Calculated properties

With HSE06, we obtain for the C_{O}–Sr_{Hf} pair in ordered Hf0.5Zr0.5O2 [Pc] (polar orthorhombic phase, Hf and Zr in alternate (001) planes, charge -1, spin 1/2, on the O site with 2 Hf and 1 Zr at a mean 2.11 Å, about C1 symmetry, nucleus: Zr with 7 O at 2.05 to 2.30 Å, 3.55 Å from the atom with the most spin) (remark: the isotropic part is numerically unsure by about 3 MHz; the isotropic part lacks core polarization) an isotropic ⁹¹Zr HFCC of -5.49 MHz.
With ωB97M-V with measured sublimation enthalpies, we obtain for the reaction Ru(Me-amd)2(CO)2(g) + 4 H2O(g) → Ru(s) + 4 HCN(g) + 6 CO(g) + 11 H2(g) (Me-amd: N,N'-dimethylacetamidinate) (remark: this method missed its lab check) a ΔH(298 K) of reaction of 11.60 eV.
With ωB97X-D3(BJ), we obtain for the saddle point for the gas-phase RuH(O)F3 + H2 → RuH2(O)F2 + HF protonolysis reaction (singlet-state reaction) a distance between the H and F atoms of the bond being made of 1.33 Å and a Mayer bond order of the forming H-F bond of 0.24.
With r2SCAN+rVV10, we obtain for one H2 molecule in amorphous-phase GeO2 (lowest-energy site in one cell, centered 2.89 Å from the nearest atom of the pristine glass, shortest contact H–O 2.75 Å) (remark: not checked against measurements; a learned potential made the glass) a dissolution energy (referenced to the free gas, negative if favorable) of -0.15 eV and a zero-point energy correction to the solution energy of 0.08 eV.
Calculations on the etch step (*Ge)2(*GeI)GeI + HF(g) → (*Ge)2GeIF + *GeHI (HF breaking the Ge-Ge dimer bond) on Ge(100)-(2×1), with one I on each dimer atom (1.28 nm² cell) with r2SCAN+rVV10 yield a zero-point correction to the activation barrier from the adsorbed state of -0.11 eV, a change in zero-point energy from the separated reactants to the transition state of -0.08 eV, a zero-point energy contribution to the adsorption energy prior to reaction of 0.03 eV and a ΔZPE of reaction (separated reactants → product) of 0.00 eV.
With r2SCAN+rVV10, we obtain for a neutral P atom on N's site in H-covered AlN(0001) (H on three of every four top atoms, 1.00 nm² cell) (remark: this method missed its lab check) a segregation energy from the sixth atomic layer to the fourth atomic layer (negative if favourable) of -0.53 eV.
With r2SCAN+rVV10, we obtain for a loss peak (mostly the O-H stretch of OH bonded to Zr; the higher in wavenumber of 2 such) in the infrared difference spectrum (after less before, reacting groups only, field normal to the surface, 20 cm-1 line width) of the step Zr-O-H* + HfCl4 → Zr-O-HfCl3* + HCl (earlier: ZrCl4 binds at O-H and loses Cl as HCl, then H2O replaces the grafted group's Cl with OH, releasing HCl (three times)) on (101) surface of α-cristobalite SiO2 with 4.9 Q³ silanols/nm² (A_cell = 1.6 nm²) (remark: not checked against measurements; the product may have lower forms) an integrated IR intensity of a single line as high as the loss peak, per cell of 120 km/mol.
With LAK ΔSCF on r2SCAN geometries, we obtain for a hydroxyl's O at an O vacancy holding two H (charge +2) in a-Ga-Zn-O (cation ratio Ga:Zn = 1:1) (remark: a learned potential made the glass; some sites include a lasting rearrangement of the glass) a 1σ scatter in ΔEB(O 1s) over 8 sites of 0.28 eV.
Calculations on heavily doped GaSb (F-43m) with 3.12% substitution of Sb by Te ([Te] = 5.5×10²⁰ cm⁻³) (ordered doping with neutral centers, lattice parameters constrained to undoped r2SCAN+rVV10 values, excluding spin-orbit coupling) with r²SCAN (remark: not checked against measurements) yield a doped-to-undoped band velocity ratio at the Fermi surface, corrected for supercell band folding of 0.98, an unfolded spectral weight at the Fermi level of 93 %, a fraction of the band's weight on tellurium at the Fermi surface of 3.4 % and a replaced-atom character of the undoped band at the Fermi surface of 1.6 %.
With r2SCAN on r2SCAN+rVV10 geometries, we obtain for a C atom (bonded to O and Co, and to O of the surface) of intact adsorbed Co(CO)3(NO) on hydroxylated monoclinic HfO2(-111), with 2.3 terminal OH and 2.3 bridging OH per nm² (coverage 0.76 per nm²) (remark: a bond of the surface opens) an atoms-in-molecules (AIM) charge on C in the ground state of 1.32 e.
With HSE06, we obtain for F on O's site next to interstitial H in alpha-Al2O3 [R-3c] (net spin 1 μB at charge -1 and 0 μB at charge -2, in a metastable form at charge -1) (remark: one charge is never the lowest (negative U); it has rearranged away from the named sites; such values missed their lab check) a FWHM at 0 K of the luminescence from hole capture by a centre of charge -2 of 0.77 eV.
Calculations on the cleavage by F⁻ with NH4⁺ of the Si–N bond of Si(OSiH3)(NH2)2–NHSiH3, a silicon oxynitride cluster, in aqueous medium (reactants plus 3 explicit H2O, preformed etchant complex conc. 1 M, associative mechanism) with ωB97M-V/SMD//B3LYP-D4 (remark: this method missed its lab check; the change with temperature is unreliable; probably overstates the barrier, as another protonated group would leave first; ωB97M-V's Si-N barriers are far below those from measured etch rates) yield an activation free energy at 80 °C (largest rise from the reactants or any earlier minimum, on or off the pathway) of 57.6 kJ mol⁻¹ and a log10 of the pseudo-first-order Eyring rate constant per bond in s⁻¹ at 80 °C and 1 mol/L preassociated etchant of 4.4.
Calculations on an In dangling bond (backed by two As and one O) near the interface of Al2O3 on In-terminated InAs(001) (0.7 Å into the InAs from interface 2, the lower cation-terminated (001) face of InAs against Al2O3, total charge 0, reaction: In• + H2O → In-OH + H) with r²SCAN (remark: one path at one site in one model; the released atom ends up bonded, not free; the products have a lower arrangement; not checked against measurements) yield a reverse barrier of 0.08 eV.
With HISS, we obtain for an O vacancy near the interface of HfO2 on Ge(001) (0.2 Å into the amorphous HfO2 from interface 2, the lower (001) face of Ge against HfO2, at a site bonded to 2 Ge + 1 Hf) (remark: one site in one model; one charge is only metastable; includes a wider rearrangement of the stack; a lower structure may be missing; the same calculation in HSE06 missed its lab check) a trap energy ET − EV for the +2/0 transition, referenced to the Ge valence band of -0.29 eV.
With TASK on r2SCAN geometries, we obtain for the P63mc phase of ZnO incorporating 1.2×10²¹ P atoms per cm³ in place of 2.78% of its Zn atoms (periodic neutral dopants, r2SCAN lattice of the undoped material, dopant site symmetry m, SOC not included) (remark: not checked against measurements; another form is close in energy, and other methods may prefer it) a shift of the lowest split CBM level upon doping of -1.689 eV, an unfolding weight of the lowest-energy CBM sublevel of 11 %, a shift of the second-lowest split CBM level upon doping of 0.169 eV and a CB-edge spectral weight in the 2nd-lowest split level of 82 %.
Calculations on a Ga atom (in C2H6Ga; bonded to 2 C, and to 2 Cl of the surface) of reacted GaMe3 (split into C2H6ClGa (with Cl from the slab, on Cl) and CH3 (on Ge)) on Si0.5Ge0.5(100)-2×1 with 1 ML of Cl (one on every dimer atom) (θ = 0.82 nm⁻²) with r2SCAN+rVV10 (remark: one random arrangement of the alloy; other products may be lower) yield a distance from Ga to its nearest bonded C neighbour of 1.94 Å, a distance from Ga to its farthest bonded C neighbor of 1.95 Å, a shortest Ga(adsorbate)–Cl(surface) bond length of 2.27 Å, a longest Ga–Cl bond length to the surface of 2.54 Å and a height h above the top non-H atom of the adsorbate-free slab of 1.3 Å.